Simulation summary

the reaction Al(Me-amd)(CH3)2* → Al(CH3)2* + Me-amd* on Ni(111) (Me-amd: N,N'-dimethylacetamidinate) was studied in rev-vdW-DF2 (remark: this method puts whole depositions too far uphill), where its reaction energy with each species adsorbed separately equals 0.19 eV.
Within PBEsol, the band of the O-H stretch of hydrogen-bonded OH bonded to In and Si (one mode per cell) at the reacting site after the step O-H* + InMe3 → O-InMe2* + CH4 on α-cristobalite SiO$_{2}$(101) surface with 4.9 single silanol groups per nm² (1.6 nm² cell) (remark: not checked against measurements; the product may have lower forms; rough, from few k-points) is found to have an integrated IR absorption intensity per cell, summed over both in-plane polarisations of 830 km/mol.
Within HSE06 (relaxed in HSE06), oxygen interstitial (O_i) in amorphous In-Ga oxide with In:Ga = 1:5 (at a site where it rests at charge 0 as a peroxide ion, with O bonded to Ga at 1.99 Å, Ga at 2.07 Å, and O bonded to Ga at 1.88 Å, Ga at 2.34 Å, Fermi level at the conduction band minimum, against ½O2) (remark: a learned potential made the glass; not checked against measurements, and a related check on crystals missed; one site in one model; a lower form of another sort isn't counted) is found to have a defect formation energy, q = -1 of -0.67 eV.
Within r²SCAN+rVV10, polar orthorhombic (Pca21) HfO2 with Be on 3.12% of the cation sites and compensating vacancies on 1.56% of the O sites (stress-free, one quasi-random Hf31BeO63 cell) is found to have a mass per unit volume of 10.261 g/cm³ and an effective polar phonon frequency ω$_{eff}$ of 310 cm^-1.
single Sb atom on free-standing ML 1T-ZrS$_{2}$ with a top-bottom S vacancy pair at the shortest possible separation (where it lands) was studied in r²SCAN+rVV10, where its net Bader charge of Sb equals -0.99 e and its r$_{min}$(Sb–Zr) equals 2.84 angstrom.
Within LC-ωPBE-D3(BJ)/SMD//B3LYP-D4, the reaction producing YF(OH)$_{2}$(H$_{2}$O) plus Y(OH)$_{3}$(H$_{2}$O) from Y(OH)$_{2}$(OY(OH)$_{2}$(H$_{2}$O))(H$_{2}$O) and HF in aqueous medium (undissociated molecules at 1 mol/L in pure water, no explicit solvent) (remark: checked against only a few measurements; the continuum hydrates HF too weakly) is found to have a reaction free energy at 25 °C of -28.8 kJ mol⁻¹.
Within r²SCAN on r²SCAN+rVV10 geometries, an F atom (bonded to Al of the surface) of reacted HF (split into F (on Al) and H (on O)) on amorphous Al2O3 with 7.2 OH per nm² (coverage 0.90 per nm²) (remark: one small patch, and a learned potential made the glass; the surface is metastable, as it has a lower form; other products may be lower) is found to have a ground-state partial charge on F from Bader analysis of -0.87 e, a Bader charge on F in the core-hole state, including the charge of the hole of 0.00 e and a screening electrons gained by the adsorbate with the core hole (Bader count, which overstates charge transfer) of 0.14.
Within HSE06 on r²SCAN geometries, an O atom (bonded to 1 Ga and 3 Zn; 2.75 Å from the defect) at an O vacancy holding one H (charge +1; as H on metal; the missing O was bonded to 1 In, 1 Ga and 1 Zn; nearest metals Ga at 1.7 Å, Zn at 2.0 Å, In at 2.3 Å, Ga at 2.8 Å and Ga at 3.3 Å) in amorphous InGaZnO4 of low density (5.53 g/cm³) (remark: such values missed their lab check; a learned potential made the glass; includes a lasting rearrangement of the glass) is found to have a C_Q(¹⁷O) of -2.61 MHz.
Within harmonic transition-state theory on optB88-vdW//rev-vdW-DF2, the reaction SiHI3* → SiHI2* + I* on Si-terminated NiSi2(111) (remark: the same calculation in rev-vdW-DF2 missed its lab check on barriers; the saddle is mainly another motion than the bond's breaking) is found to have a lg(k$_{fwd}$/s⁻¹) at 200 °C of 9.7, a lg(k$_{fwd}$/s⁻¹) at 300 °C of 10.3, a lg(k$_{fwd}$/s⁻¹) at 400 °C of 10.7, a 300 °C reverse rate constant per site at unit coverages, log10(k/s⁻¹) of 0.1 and a log10 of the fraction of gas-phase collisions with the surface that lead to reaction at 300 °C of -0.4.
NaCl-type AlN with beryllium substituting for 4.17% of the cations and oxygen for 4.17% of the anions (stress-free, one quasi-random Al46Be2N46O2 cell) was studied in LDA (remark: not checked against measurements), where its a-axis length equals 4.003 angstrom.
Within r²SCAN+rVV10, one Sb atom on a substrate-free 1T-HfS$_{2}$ single layer with an isolated S vacancy in the upper atomic plane of S (where it lands from below) (remark: this method missed its lab check) is found to have a z − z$_{mid}$, with z$_{mid}$ the mid-plane of the sheet of -3.24 angstrom.
Within HISS, V_O with added Cl near the a-SiO$_{2}$/a-InGaZnO$_{4}$ interface (1.2 Å into the amorphous InGaZnO4 from interface 2) (remark: one site in one model; includes a wider rearrangement of the stack; a lower structure may be missing; not checked against measurements) is found to have a ΔE$_{pass}$ relative to Cl$_{2}$ molecules, E$_{F}$ at mid-gap of a-InGaZnO$_{4}$ (negative = exothermic) of -1.56 eV and a defect passivation energy using HCl precursor, 1/2 H$_{2}$ released, mid-gap Fermi level of amorphous InGaZnO$_{4}$ (negative = energy released) of -0.54 eV.